AsMoP in Pmn2_1, no. 31 by PET-OMAD-S (machine-learned potential) -> cell volume per atom 17.1 Å³/atom
Al2Mo3V6Zn in Immm, no. 71 by HSE03 -> calculated band gap Eg 0.00 eV